Calculated properties

According to r2SCAN meta-GGA, glassy silicon strontium aluminum oxynitride (Sr/(Si+Sr+Al) = 0.15, Al/(Si+Sr+Al) = 0.1, N/(N+O) = 0.49) (remark: a learned potential made the glass) has a static relative permittivity εr of 7.78.